Computed values

With MACE-MPA-0 (machine-learned potential), we obtain for Bi12SnO20 (space group I23) (-3.6% uniaxial strain along [111]) an elastic strain energy of 4.122 meV/atom and a uniaxial stress σ (positive in tension) of -2.142 GPa.
With MEAM (force field), we obtain for AlN (space group P4_2/mnm, tetragonal) (under biaxial strain of -1% in the (110) plane) (remark: doubtful: it relaxed to a cell whose proportions differ from the given one's by over 8%) an elastic strain energy of 2.663 meV/atom and an average in-plane stress (tensile positive) of -3.975 GPa.
Calculations on B2 MnPd (space group Pm-3m) (-1.2% biaxial strain in the (001) plane) with DFT-HSE06 (remark: not the ground state; doubtful) yield an elastic strain energy of -7.846 meV/atom.
With r2SCAN+D3(BJ), we obtain for In5GaSe3S3 (space group P3m1, trigonal) (+2.25% biaxial (0001) strain at constant perpendicular cell length) an elastic strain energy of 8.651 meV/atom and an average in-plane stress (tensile positive) of 2.166 GPa.
With DFT-r2SCAN, we obtain for rhombohedral LaGaO3 (space group R-3c, rhombohedral) (under biaxial strain of +3.6% in the (0001) plane) an elastic strain energy of 35.26 meV/atom and an average in-plane stress (tensile positive) of 12.69 GPa.
Calculations on ordered Si0.5Sn0.25Ge0.25 (space group Cc, monoclinic) (uniaxial [001] strain of +2%) with DFT-PBEsol yield an elastic strain energy of 3.474 meV/atom and a uniaxial stress σ (positive in tension) of 2.340 GPa.
With DFT-r2SCAN, we obtain for Cs2KRbCa4Sb4 (space group I4mm, tetragonal) (uniaxial [100] strain of -1.5%) an elastic strain energy of 0.975 meV/atom and a uniaxial stress σ (positive in tension) of -0.499 GPa.
With PET-OMAD-S (machine-learned potential), we obtain for SnGeSeTe (space group R3m) (-3% biaxial strain in the (0001) plane) an elastic strain energy of 8.346 meV/atom and an average in-plane stress (tensile positive) of -1.751 GPa.
Calculations on Sb4Se4BrCl3 (space group P3m1, trigonal) (uniaxial [1-100] strain of -3.6%) with MACE-MPA-0+D3(BJ) (machine-learned potential) yield an elastic strain energy of 3.148 meV/atom and a uniaxial stress σ (positive in tension) of -0.821 GPa.
Calculations on LiSi2P3 (space group Imm2) (+2.25% shear strain between [001] and [100]) with SevenNet-l3i5 (machine-learned potential) yield an elastic strain energy of 1.125 meV/atom and a τ_shear of 0.833 GPa.
Calculations on orthorhombic MgSiN2 (space group Pna21) (+2.25% biaxial strain in the (100) plane) with DFT-r2SCAN yield an elastic strain energy of 12.12 meV/atom and an average in-plane stress (tensile positive) of 7.969 GPa.
With DFT-r2SCAN, we obtain for ordered Sc0.5In0.5N (space group R3m, rhombohedral) (under biaxial strain of -1.5% in the (0001) plane) an elastic strain energy of 6.381 meV/atom and an average in-plane stress (tensile positive) of -4.380 GPa.
Calculations on L12 Pt3Ni (space group Pm-3m, cubic) ([110], [001] shear strain component = +6.75%) with DFT-PBEsol (remark: doubtful) yield an elastic strain energy of 23.90 meV/atom.
With DFT-HSE06, we obtain for ordered Hf0.5Zr0.5Mn2 (space group F-43m, cubic) (uniaxial [110] strain of -0.5%) (remark: doubtful) an elastic strain energy of 0.246 meV/atom and a uniaxial stress σ (positive in tension) of -0.890 GPa.
With DFT-PBEsol, we obtain for NaAcSbH (space group P-6m2, hexagonal) (uniaxial [0001] strain of +2%) an elastic strain energy of 2.329 meV/atom and a uniaxial stress σ (positive in tension) of 1.615 GPa.
With r2SCAN+D3(BJ), we obtain for dehydroxylated pyrophyllite (Al2Si4O11) (space group P-1, triclinic) (under biaxial strain of +2.25% in the (001) plane) an elastic strain energy of 12.87 meV/atom and an average in-plane stress (tensile positive) of 7.397 GPa.
Calculations on TiPd2 (space group I4/mmm, tetragonal) (uniaxial [100] strain of +3%) with EAM (force field) yield an elastic strain energy of 0.129 meV/atom and a uniaxial stress σ (positive in tension) of 0.043 GPa.
Calculations on Ta2PtPd (space group Cmmm, orthorhombic) (+1.5% biaxial (001) strain at constant perpendicular cell length) with PET-OMat-S (machine-learned potential) yield an elastic strain energy of 12.16 meV/atom and an average in-plane stress (tensile positive) of 7.571 GPa.
Calculations on ordered Ga0.25Al0.75N (space group C2/m, monoclinic) (-1.5% biaxial (001) strain at constant perpendicular cell length) with DFT-r2SCAN yield an elastic strain energy of 8.811 meV/atom and an average in-plane stress (tensile positive) of -11.06 GPa.
With r2SCAN+D3(BJ), we obtain for Ta6Te3S (space group Amm2) (-3% uniaxial strain along [010]) (remark: doubtful) an elastic strain energy of 13.18 meV/atom.
With MACE-MPA-0 (machine-learned potential), we obtain for Ruddlesden-Popper Ba2SnO4 (uniaxial [110] strain of +2%) an elastic strain energy of 2.695 meV/atom and a uniaxial stress σ (positive in tension) of 2.492 GPa.
Calculations on rhombohedral Al4C3 ([0001], [11-20] shear strain component = +3.6%) with rVV10 yield an elastic strain energy of 4.981 meV/atom and a τ_shear of 3.768 GPa.
Calculations on ZrSn2S2Se4 (space group P3m1, trigonal) (uniaxial [0001] strain of -2.4%) with DFT (LDA) yield an elastic strain energy of 1.896 meV/atom and a uniaxial stress σ (positive in tension) of -0.944 GPa.
With PET-MAD-S 1.6+D3(BJ) (machine-learned potential), we obtain for Na4RaP2 (space group R-3m, rhombohedral) (uniaxial [1-100] strain of -2%) an elastic strain energy of 2.071 meV/atom and a uniaxial stress σ (positive in tension) of -1.336 GPa.